Calculated properties

formula & space group & case & method & remark & calculated band gap [eV] & experimental value \\
\hline
RhRu7 & Fm-3m & on the lattice of RhCo7 & LDA (VWN) & - & 0.0 & - \\
tetragonal Na$_{2}$CuSbS$_{4}$ & #121 & - & HSE12 & - & 2.1 & - \\
AgBr3 & R-3m & - & HSE06 & - & 1.3 & - \\
orthorhombic Mn$_{2}$Co$_{3}$PtNi$_{2}$ & #25 & - & r2SCAN+rVV10 & - & 0.0 & - \\
cubic Ba$_{2}$RuFeO$_{6}$ & #225 & under uniaxial strain of -0.75% in the [111] direction & HSE06 & - & 1.4 & - \\
monoclinic FrAg$_{2}$CuS$_{2}$ & #12 & - & DD-RSH-CAM & - & 3.9 & - \\
HfCr2In & P4/mmm & - & AM05 & not the ground state & 0.0 & - \\
CaHgAl4Ge2 & R-3m & - & HSE06 & - & 0.0 & - \\
orthorhombic YbNiIn$_{2}$ & #63 & - & HSEsol & - & 0.0 & - \\
orthorhombic HfMoWN$_{3}$ & #44 & - & r2SCAN+SOC & - & 0.0 & - \\
monoclinic Hg$_{4}$Se$_{3}$S & #8 & - & rev-vdW-DF2 & - & 0.7 & - \\
LuNbO4 & I41/amd & - & SCAN & - & 4.5 & - \\
SrCaF4 & P4/mmm & -3% biaxial strain in the (001) plane, other dimensions held & r2SCAN+D4 & - & 7.8 & - \\
triclinic Zr$_{8}$OsRu & #2 & - & r2SCAN & - & 0.0 & - \\
PbGe8Si3 & P3m1 & - & r2SCAN & - & 0.0 & - \\
TaMo2C2 & R-3m & - & PBEsol & - & 0.0 & - \\
rhombohedral FeSnPb$_{2}$O$_{6}$ & #148 & R$\bar{3}$-type order, 100% pairs of dissimilar atoms & r2SCAN & - & 0.0 & - \\
Sr4GeSeI2 & P2/m & - & PBE0 & - & 1.3 & - \\
hexagonal Ta$_{6}$FeBi$_{2}$ & #189 & keeping the Ta$_{6}$FeSb$_{2}$ lattice & PBEsol+DMFT & - & 0.0 & - \\
rhombohedral Sn$_{3}$PtS$_{7}$Te & #160 & under uniaxial strain of +1% in the [0001] direction & HLE17 & - & 0.9 & - \\
tetragonal CsSrBr$_{3}$ & #127 & - & revM11 & - & 9.9 & - \\
monoclinic Pb$_{2}$Sn$_{2}$HgS$_{5}$ & #8 & - & HSEsol & - & 1.0 & - \\
orthorhombic Zn$_{5}$CdSnO$_{8}$ & #71 & - & HSE06 & - & 2.2 & - \\
A15 V3Pt & Pm-3n & - & LDA & - & 0.0 & band gap = 0 eV (A15, a metal, no gap) \\